Calculated properties

formula, space group, system, method, remark, result
gaseous Ti(MeCp)Cl3⁻, -, "doublet, anion of: trichloro(methylcyclopentadienyl)titanium", ωB97X-D3(BJ), -, charge on the Ti atom from Hirshfeld population analysis (HPA) 0.26 e; Hirshfeld partial charge of the methylcyclopentadienyl (MeCp) ligand -0.23 e; algebraically smallest Hirshfeld charge of an individual chlorine atom -0.35 e; highest q_Hirshfeld among the Cl atoms -0.33 e; Hirshfeld spin population ρ_spin(Ti) 0.86; Hirshfeld spin population on the MeCp ligand 0.04
amorphous InGaZnO4, -, "O atom (bonded to 1 In, 1 Ga and 2 Zn; 2.62 Å from the defect) at interstitial H (charge -1; as H on metal; nearest metals Zn at 1.7 Å, Ga at 1.8 Å, Zn at 2.7 Å, Ga at 2.9 Å and Zn at 3.0 Å)", r2SCAN meta-GGA, such values missed their lab check; a learned potential made the glass; usually not the lowest form at this charge, ¹⁷O quadrupolar coupling constant C_Q 2.46 MHz; EFG tensor asymmetry 0.39
single Pb adatom on a free-standing pristine 1H-TaS₂ monolayer, -, "landing site, 48 atoms in the sheet supercell", rev-vdW-DF2, -, vacuum level on the atom's side minus Fermi level 5.07 eV
Si–Ge bond cleavage in SiF₃-GeH₃ (a cluster model of SiGe) by F⁻ in aqueous solution, -, "3 extra explicit H2O, [etchant] = 1 M, associative alternative to the lowest pathway found", PBE0-D3(BJ)/SMD//B3LYP-D4, "this method missed its lab check; rough, as a constrained structure stands in for a saddle; ωB97M-V's barriers for Ge and SiGe are far above those from measured etch rates", Δ‡G at 25 °C (greatest increase from the reactants or any preceding local minimum) 59.7 kJ mol⁻¹
an extra Ga atom in phosphosilicate glass with one P to eight Si, -, "charge +1, mean over cells' lowest sites", r2SCAN meta-GGA, this method missed its lab check; the glass is a bond-switching model, separation of the gallium atom from its closest neighbor 2.08 Å
cubic aluminum arsenide, -, P at an interstitial site, r2SCAN meta-GGA, the guest may have taken a host atom's site, "nearest-neighbour P–As distance, charge state +1 2.31 Å"
beta-Si3N4, P63/m, interstitial Mn, HSE06 hybrid DFT, a lower state may be missing; less sure for a partly filled d or f shell; the host's gap may be too narrow; this method missed its lab check, (2+/+) double donor level above the valence band 2.80 eV; (2+/+) double donor level below the conduction band 2.97 eV; (+/0) donor level above the valence band 4.61 eV; (+/0) donor level below the conduction band 1.15 eV; (0/2−) transition level above the valence band 5.01 eV; (0/2−) transition level below the conduction band 0.76 eV
alpha-beryllium oxide, -, "C incorporated on the Be sublattice, charge state -4, off-site C (interstitial–vacancy-like), free-carrier scattering neglected, defect concentration 1×10²⁰ cm⁻³, directionally averaged", r2SCAN + T-matrix and Boltzmann transport, this method missed its lab check on dopants that give free carriers; the defect's scattering is probably a little low, κph at T = 200 K 120 W/(m K); κph at T = 400 K 80.6 W/(m K); κph at T = 600 K 64.4 W/(m K)
ruthenium, P6₃/mmc, 1/3[1̄21̄0](101̄1) slip, RPBE on r2SCAN geometries, not checked against measurements, "unstable stacking-fault energy, relaxed only along the normal 1558 mJ/m²"
copper, Fm3̄m, "Ar bound to a monovacancy, nearest neighbors of Ar: 12 Cu", r2SCAN+rVV10 on rescaled r2SCAN geometries, "not checked against measurements; the small cell strains the interstitial, raising its energy", "vacancy trapping energy of interstitial argon neglecting zero-point energy (positive when trapping is favorable) 4.60 eV; Ar–vacancy binding energy (relative to interstitial Ar, positive for attraction, with r2SCAN ZPE correction) 4.60 eV"
non-crystalline SiO₂ with 4.1 surface OH groups per square nanometer, -, "reaction [C2H2N3]* + Mo(CO)6 → [C2H2N3]Mo(CO)5* + CO at a full inhibitor layer of 1,2,4-triazole (bound by triazole + OH* → C2H2N3* + H2O; 3.4 per nm²), 1.45 nm² slab cell, gas phase at 10 Pa", transition-state theory on rev-vdW-DF2//r2SCAN+rVV10, not checked against measurements; one patch of a glass that a learned potential made; the slab has a lower form; with estimated vibrations, −kB d ln k_des/d(1/T) of the gaseous product at 250 °C 0.08 eV; log10 of the first-order rate constant for desorption of the gaseous product in s⁻¹ at 250 °C 12.7
tetragonal (P42/nmc) HfO2 with Y on 3.12% of the cation sites and Ta on 3.12% of the cation sites, -, "stress-free, one quasi-random Hf30YTaO64 cell", r2SCAN+rVV10, not checked against measurements, pseudocubic short-axis length 5.053 Å; intermediate pseudocubic lattice constant 5.058 Å; longest edge of the pseudocubic cell 5.184 Å
clean W(100) surface, -, "one impact of a neutral 25 eV He atom, normally incident, aimed 1.27 Å from a top-layer W atom and 1.01 Å from one 1.5 Å deep, substrate temperature 0 K, depths relative to the highest substrate atom, negative above it", r2SCAN molecular dynamics, "one trajectory, not a mean", instantaneous penetration depth of the projectile at 12.4 fs 0.55 Å; instantaneous penetration depth of the projectile at 13.7 fs 0.69 Å; instantaneous penetration depth of the projectile at 19 fs -0.17 Å; instantaneous penetration depth of the projectile at 23.5 fs -1.18 Å; instantaneous penetration depth of the projectile at 27.6 fs -2.19 Å; instantaneous penetration depth of the projectile at 31.7 fs -3.21 Å
the reaction ring-C6* → chain-C6* on Ir(211), -, "chain-C6: a chain of bare carbon atoms, ring-C6: a ring of bare carbon atoms", RPBE//rev-vdW-DF2, not checked against measurements, "reaction energy relative to isolated adsorbed species, without coadsorbate interactions -1.23 eV"
V_O in a-In-Ga-Zn-O (In:Ga:Zn = 1:4:1), -, "number of atoms: 174, sample index: 1, Fermi level: CBM, reference: ½O₂", DD-PBE0, a learned potential made the glass; not checked against measurements; corrected for the glass's own relaxation, minimum formation energy among the sites for charge 0 2.80 eV
"Ge(100)-p(2×2) + 3.1 O/nm², adsorbed on the bare buckled-dimer surface", -, "periodic surface cell, 1.28 nm² in area", r2SCAN+rVV10, "a rebuilt layer, which a real surface needn't reach; from a provisional projection", ⟨ICOHP⟩ of O–Ge bonds for an added O atom bound to 3 Ge with at least one of them over 0.6 Å higher than itself -4.93 eV; mean ICOBI per O–Ge bond for added O coordinated to 3 Ge and lying more than 0.6 Å below at least one of them 0.59
a Ga dangling bond (backed by two As and one O) near the interface of Al2O3 on Ga-terminated GaAs(001), -, "0.8 Å into the GaAs from interface 1, the upper cation-terminated (001) face of GaAs against Al2O3, total charge 0, reaction: Ga-H + H′2 → Ga-H′ + HH′", HSE06 hybrid DFT, "one path at one site in one model; the start was held apart, and is no minimum; a doubtful saddle; no saddle lies above both ends; not checked against measurements", forward activation energy 0.00 eV
interstitial B at the Σ7 (321)[-111] symmetric tilt grain boundary in CsCl-type NiAl, -, "energetically preferred site, 0.92 nm² of boundary area per solute atom", r2SCAN meta-GGA, -, nearest Ni neighbor distance of the B solute 1.98 Å; nearest Al neighbor distance of the B solute 2.21 Å; Q_Bader(B solute) -1.59 e; volume of the Voronoi polyhedron around the B solute 9.1 Å³
gas-phase ion-pair formation e⁻ + SiMe3(nPr) → SiMe2(nPr)⁺ + CH3⁻ + e⁻, -, -, r2SCAN-D4//ωB97X-D3(BJ), not checked against measurements, thermochemical onset at 0 K 9.86 eV
amorphous In-Ga-Zn oxide (In:Ga:Zn = 1:3:6), -, "Zn atom (bonded to 4 O; 2.70 Å from the defect) at an O vacancy holding one H (charge +1; as H on metal; the missing O was bonded to 1 Ga and 3 Zn; nearest metals Ga at 1.7 Å, Zn at 2.1 Å, Zn at 2.4 Å, Zn at 2.8 Å and Zn at 3.3 Å)", LAK on r2SCAN geometries, such values missed their lab check; a learned potential made the glass, ⁶⁷Zn C_Q 18.8 MHz
wurtzite aluminum nitride, -, "Pd incorporated on the Al sublattice, μi = μi(pure element) for every species", HSE06 hybrid DFT, a hybrid suits this metal reservoir poorly; not checked against measurements, formation energy in the -2 charge state with the Fermi level at the valence band maximum 13.29 eV; formation energy in the -3 charge state with the Fermi level at the valence band maximum 17.66 eV
cyclo[CCHCHCHCH]* → CHCHCHCHC* on Co(0001), -, -, rev-vdW-DF2, this method missed its lab check, activation energy from the adsorbed reactant 0.38 eV
Ni3Sn, Pmmn, with the a axis shorter than b, DFT (PBEsol), not checked against measurements, "a-axis Drude plasma energy squared 23.4 eV²; ħ²ω_p² (Drude, E ∥ b) 16.3 eV²; cc component of the squared intraband plasma frequency, (ħω_p,cc)² 20.9 eV²"
"hydroxylated ZrO₂(1̄11) in the monoclinic phase, with 4.5 bridging OH/nm²", -, "reaction OH* + aniline → NHPh* + H2O, 1.33 nm² of surface per supercell", HSE06-D3(BJ)//r2SCAN+rVV10, r2SCAN+rVV10 missed its lab check on barriers; includes a rearrangement of the surface, activation barrier from the adsorbed state 0.44 eV